Computed values

[HSE06] O4 Si1 Zr1 (I4₁/amd), complex formed by the oxygen vacancy and a nitrogen-for-oxygen substitution, charge 0, spin 1/2, about Cs symmetry, nucleus: Zr with 1 N at 2.11 Å and 7 O at 2.14 to 2.34 Å, 3.55 Å from the atom with the most spin (remark: this charge is never the stable one; the isotropic part is numerically unsure by about 3 MHz; the isotropic part lacks core polarization): isotropic component of the ⁹¹Zr hyperfine tensor = -39.7 MHz
[binary-encounter-Bethe (BEB) theory on G0W0 levels//ωB97X-D3(BJ)] gaseous Cu(CO)3, name: tricarbonylcopper (remark: not checked against measurements): ⟨σ_ion v⟩ for Maxwellian electrons at kT_e = 2 eV = 1e-15 m³/s, ⟨σ_ion v⟩ for Maxwellian electrons at kT_e = 3 eV = 4.2e-15 m³/s, ⟨σ_ion v⟩ for Maxwellian electrons at kT_e = 5 eV = 1.8e-14 m³/s, ⟨σ_ion v⟩ for Maxwellian electrons at kT_e = 10 eV = 8.1e-14 m³/s
[RPBE//r2SCAN+rVV10] initially unpassivated ruthenium (101̄0) surface with bromine adsorbed to an areal density of 13.1 atoms/nm², removal of one surface atom as RuBr3(g), surface unit cell of 0.92 nm² (remark: not checked against measurements; a rebuilt layer, which a real surface needn't reach; an upper bound; its electronic state is in doubt; r2SCAN+rVV10's magnetism here may be an artefact): removal energy at the easiest site found, with any ligands taken from the surface = 1.37 eV
[LAK on r2SCAN geometries] amorphous In-Ga-O with In:Ga = 1:2, Ga atom (bonded to 5 O; to 6 O without the defect; 3.88 Å from the defect) at an O vacancy (charge +2; the missing O was bonded to 2 In and 1 Ga; nearest metals In at 1.6 Å, Ga at 2.6 Å, In at 2.6 Å, Ga at 3.1 Å and Ga at 3.6 Å) (remark: such values missed their lab check; a learned potential made the glass; includes a lasting rearrangement of the glass): ⁷¹Ga quadrupole coupling constant (C_Q) = 10.2 MHz